DFT results

HSE06 ΔSCF on r2SCAN+rVV10 geometries predicts that a surface Hf atom (bonded to 7 O; 2.0 Å below the adsorbate-free surface's top heavy atom) beside intact adsorbed Hf(NMe2)4 on hydroxyl-covered m-HfO₂(1̄11) with terminal OH at 2.3/nm², bridging OH at 2.3/nm² and H₂O at 2.3/nm² (adsorbate coverage of 0.76 per nm²) (remark: its lab check passed, but had no case like this; its calibration, in a metal, may not carry over; at best metastable, as a reacted form is lower; a bond of the surface opens; less sure for a transition metal in a compound) has a Hf 4f7/2 BE (vs. E_vac of the adsorbate-free surface, one-point calibration to experiment) of 21.10 eV.